Computed values

With WC, we obtain for the (100) face of ordered Sb2Se0.5Te2.5 in Imm2, no. 44 (film thickness 6.5 Å) a work function of 4.6 eV. With PBEsol, we obtain for In2Al3P3Sb2 in R3m, no. 160 an elastic constant C44 of 26.13 GPa, a Poisson's ratio (Hill average) of 0.295, a Vickers hardness (empirical estimate) of 4.291 GPa, a longitudinal speed of sound in a polycrystal of 4.835 km/s, a transverse speed of sound in a polycrystal of 2.606 km/s and an elastic Debye temperature of 293.6 K.